SiH3I (Pmn2_1), at 4.5 GPa by HSE06+D3 => longest distance from H to its first shell of neighbours 1.472 Å, change in volume -33.31 %
SrCuH3 (Cmc2_1), at 10 GPa by r²SCAN => longest distance from H to its first shell of neighbours 1.653 Å, change in volume -15.30 %